First-principles data

Crystal & Space group & Case & Functional & Remark & Result \\
\hline
Mo(110), with half a layer of O in threefold hollows (2×1) & - & C atom (bonded to H, 2 C and Hf; one of 10 alike) of intact adsorbed HfCp2Cl2, coverage 0.89 per nm² & r²SCAN on r²SCAN+rVV10 geometries & - & ground-state q_Bader(C) -0.18 e; spread of the C 1s initial-state shifts across like atoms (highest minus lowest) 0.32 eV \\
low-k organosilicate glass (SiCOH) with a 1:1 CH3:Si ratio (Si22C22O33H66 supercell) & - & reaction Si-CH3 + HBr → Si-Br + CH4 of one molecule with one Si-CH3 bond, representative scissile bond of 1.84 Å, attacked Si center bearing 3 O and 1 C, departing C bearing 3 H and 1 Si, angled 109°, 112° and 112° from that bond & transition-state theory on r²SCAN+rVV10 & not checked against measurements; the glass is a bond-switching model; no tunnelling or back reaction & pre-exponential factor including the ZPE term at 900 °C (log10 of the value in s⁻¹) 12.5 \\
(0001) surface of α-Al2O3, hydroxylated with 15.3 bridging OH per nm² & - & reaction O-H* + BF3 → O-BF2* + HF (first ligand exchange), computational cell spanning 1.37 nm^2 & r²SCAN+rVV10 & - & Δμz per cell (z outward, surface after the step minus surface before, any gaseous product removed) -0.34 e Å \\
a-In-Zn-O (cation ratio In:Zn = 1:5) & - & Zn atom (bonded to 4 O; 2.68 Å from the defect) at interstitial H (charge +1; as a hydroxyl; nearest metals Zn at 2.3 Å, Zn at 2.4 Å, Zn at 2.6 Å, Zn at 2.7 Å and Zn at 2.8 Å) & LAK on r²SCAN geometries & such values missed their lab check; a learned potential made the glass; includes a lasting rearrangement of the glass; the sign means little, as η is near 1 & nuclear quadrupole coupling constant C_Q of ⁶⁷Zn 11.7 MHz \\
a-Ga-Zn-O (cation ratio Ga:Zn = 1:1) & - & 14 O atoms (those within 4 Å of the defect) at an O vacancy holding two H (charge 0; as two H on metals; the missing O was bonded to 2 Ga and 1 Zn; nearest metals Ga at 1.8 Å, Ga at 2.1 Å, Zn at 2.1 Å, Ga at 3.5 Å and Zn at 3.7 Å) & r2SCAN & not checked against measurements; a learned potential made the glass & site-averaged initial-state O 1s CLBE shift relative to the same sites without the defect 0.03 eV \\
AlCl/θ-CuAl2(101) (Al/Cu-terminated) & - & periodic surface cell of 1.41 square nanometres & r²SCAN+rVV10//rev-vdW-DF2 & not checked against measurements & mean adsorption energy per adsorbate at 0.7 per nm² (negative values mean binding) -2.39 eV; mean adsorption energy per adsorbate at 4.3 per nm² (negative values mean binding) -2.44 eV; mean adsorption energy per adsorbate at 5.7 per nm² (negative values mean binding) -2.46 eV; mean adsorption energy per adsorbate at 7.1 per nm² (negative values mean binding) -2.47 eV; mean adsorption energy per adsorbate at 8.5 per nm² (negative values mean binding) -2.43 eV; mean adsorption energy per adsorbate at 9.9 per nm² (negative values mean binding) -2.37 eV \\
splitting of Ni(PF3)2* into Ni(PF3)* and PF3* on the (010) face of NiSi terminated by nickel and silicon (b the shortest axis, c the longest) & - & - & rev-vdW-DF2 & - & breaking Ni-P bond distance at the TS 2.21 Å; magnitude of the imaginary frequency at the transition state in the rigid-slab approximation 50 1/cm; transition-state net Bader charge of the adsorbate -0.24 e; ZPVE correction to the forward barrier height -0.02 eV \\
amorphous In-Ga-Zn oxide (In:Ga:Zn = 3:1:1) & - & O atom (bonded to 2 In and 1 Zn; 3.57 Å from the defect) at an O vacancy holding two H (charge +2; as one H on metal and a hydroxyl; the missing O was bonded to 2 In and 1 Ga; nearest metals Ga at 1.7 Å, In at 2.3 Å, In at 2.9 Å, In at 3.3 Å and Zn at 3.4 Å) & r2SCAN & not checked against measurements; a learned potential made the glass; includes a lasting rearrangement of the glass; without the cell's charged background, about 0.2 eV higher per unit of positive charge; with the core hole its sign may differ & O 1s binding energy shift without final-state effects, relative to the O average in the defect-free film 0.07 eV; initial-state chemical shift of the O 1s XPS binding energy from the same atom's defect-free value 0.21 eV \\
SnO2(110) (rutile, initially clean) + 2.3 HBr(ads) per nm² & - & in-plane supercell area: 1.29 nm2 & r²SCAN+rVV10 & from a provisional projection; sensitive to the slab's thickness & avg. ICOHP (O–Sn back bonds, intact), before modification, surface O binding 1 added H -6.07 eV; bond-averaged ICOHP for intact back bonds from surface O with 1 added H to neighboring Sn, after modification -4.21 eV \\
AlN, layered hexagonal, buckling suppressed by constraint, cation-site dopants Li (2.08%) and Hf (4.17%) & - & stress-free, Al45Hf2LiN48 SQS supercell, one configuration & r²SCAN+rVV10 & not checked against measurements & a lattice parameter 3.311 Å; c 4.170 Å \\
distorted cubic TaN(100) without adsorbates & - & Cl atom (bonded to Si, and to Ta of the surface; one of 2 alike) of intact adsorbed SiH2Cl2, coverage 0.65 × 10¹⁴ cm⁻² & PBEsol ΔSCF on r²SCAN+rVV10 geometries & not checked against measurements; the thin slab distorts; the surface is metastable, as it has a lower form; the slab is probably too thin, so it may be 0.4 eV off; at best metastable, as a reacted form is lower & Cl 2p3/2 BE shift (after adding the work function of the surface without adsorbates, reference: Cl attached to Si in SiH2Cl2 vapor) -3.21 eV \\
Ti2N & P4_2/mnm, tetragonal & anti-rutile-type structure, in tension along [100], other stresses relaxed & r2SCAN & - & ε_trans along [010] at ε_axial = +30% -6.9 %; ε_trans along [010] at ε_axial = +32.5% -7.1 %; ε_trans along [010] at ε_axial = +35% -7.4 %; ε_trans along [010] at ε_axial = +37.5% -7.9 % \\
InGaZnO4 & P2/m, monoclinic & defect pair of a zinc monovacancy and nitrogen incorporated on the oxygen sublattice, cations ordered, O site, first shell of 2 Ga + 2 Zn with mean distance 1.99 Å, m_tot = 1 μB at q = +2 and 2 μB at q = +1, metastable (not lowest-energy) state at q = +2 & HSE06 & the same atoms are lower as another defect; the carrier changes its orbital on the way; from an extrapolated curve; such barriers missed their lab check, and real ones can be far lower & classical hole-capture energy barrier from the crossing of the configuration-coordinate curves, initial charge +1 0.02 eV \\
wurtzite AlN & P6_3mc, hexagonal & defect pair of silicon incorporated on the aluminum sublattice and germanium incorporated on the aluminum sublattice, charge 0, atom: N with 3 Al at 1.87 to 1.88 Å and 1 Ge at 2.02 Å, 2.0 Å from the defect & PBEsol ΔSCF on r²SCAN geometries & such values missed their lab check & ΔBE(N 1s) vs. defect-free bulk -0.14 eV \\
Mo substituting for one Si atom at a depth of 0.5 Å in Si/Ti-terminated C54-TiSi2(131) & - & axes chosen so that a < b < c & BEEF-vdW on rescaled rev-vdW-DF2 geometries & the same calculation in rev-vdW-DF2 missed its lab check on pure metals & substitution energy of Mo for Si relative to bulk Mo and bulk Si 0.75 eV; ΔE_seg (this site minus the equivalent site at 4.6 Å depth) -0.94 eV \\
Ru & P6_3/mmc, hexagonal & atomic S_ads on the (0001) face, S adsorbed in an hcp hollow at the A-type step (close-packed, square microfacet), coordinated to 2 edge Ru and 1 terrace Ru, 1 S per 8.1 Å of step length, unreconstructed stepped (01-19) surface, terraces averaging 10.5 Å in width between alternating A- and B-type steps & PBEsol & - & Δz above the unrelaxed step-edge atoms 1.59 Å; Δx from the unrelaxed step edge (+x towards the lower terrace) -0.72 Å; nearest S–Ru separation 2.30 Å \\
Ge at the Σ13 (320) symmetric tilt grain boundary about [001] in fcc Cu & - & one solute per 0.69 nm² of GB, occupying the Cu site that is most compressed & r2SCAN & this method missed its lab check & impurity segregation energy with respect to the substitutional position in bulk Cu (negative = attractive) -0.26 eV \\
tin diffusing through bulk iridium & - & - & PBEsol & the same calculation in r2SCAN missed its lab check & sum of migration energy and any defect formation energy 4.21 eV \\
rhombohedral Sb2Te3 & - & cobalt incorporated on the antimony sublattice & r²SCAN+rVV10 with HSE06 band edges & an unsure finite-size correction; a charge may not be stable; this method missed its lab check on levels & zero-phonon line (ZPL) for electron capture at q = -1 0.26 eV; lattice relaxation energy for electron capture by the -1 charge state 0.09 eV; full width at half maximum of the emission band at 300 K for electron capture at charge -1 0.16 eV \\
lone Sb ad-atom directly on MgO(100), with no layer in between & - & - & r²SCAN+rVV10 & this method missed its lab check on barriers; the search for paths was incomplete; assumes that the spin changes freely along the path & hopping barrier along the easiest diffusion direction 0.370 eV \\
intermediate in the gas-phase ligand metathesis RhF6 + SiH2I2 → RhF5I + SiH2FI & - & quartet state, no reacting bonds besides the old Rh-F and the new Si-F & ωB97X-D3(BJ) & - & α minus β electron population on the first reactant's atoms 1.37 \\
amorphous In-Ga-Zn oxide (In:Ga:Zn = 1:4:1) & - & O atom (bonded to 1 In and 2 Ga; 3.07 Å from the defect) at interstitial H (charge -1; as H on metal; nearest metals In at 1.8 Å, In at 3.0 Å, Ga at 3.1 Å, Ga at 3.2 Å and Ga at 3.2 Å) & HSE06 on r²SCAN geometries & such values missed their lab check; a learned potential made the glass; usually not the lowest form at this charge; includes a lasting rearrangement of the glass & C_Q(¹⁷O) 5.40 MHz \\
interstitial oxygen near the interface between amorphous Al2O3 and the underlying amorphous In3GaZn2O8 & - & in a-Al2O3, 2.3 Å from interface 1, bonded to 2 O when q = +2 and to 1 Al + 1 In + 1 Zn when q = -2 & r2SCAN & one site in one model; the defect moves or rebonds away from this site; not converged with the cell's size; its depth differs with its charge; the same calculation in HSE06 missed its lab check & Hubbard U of the defect level, U_eff, with q = +1 as the middle charge state 0.30 eV \\
low-cristobalite SiO2(101) carrying 4.9 single (Q³) SiOH groups per 100 Å² & - & reaction O-Ti(C5H5)(NMe2)2* + NH3 → O-Ti(C5H5)(NH2)(NMe2)* + HNMe2 (co-reactant's ligand exchange; following O-H* + TiCp(NMe2)3 → O-Ti(C5H5)(NMe2)2* + HNMe2; the grafted Ti is bonded to one O of the surface), computational cell spanning 1.63 nm^2 & transition-state theory on rev-vdW-DF2//r²SCAN+rVV10 & r2SCAN+rVV10 missed its lab check on barriers; a higher saddle may lie on the way & decadic logarithm of the unimolecular rate constant (s⁻¹) for reaction of the adsorbed complex at 300 °C 3.4; decadic logarithm of the unimolecular rate constant (s⁻¹) for reaction of the adsorbed complex at 400 °C 4.6 \\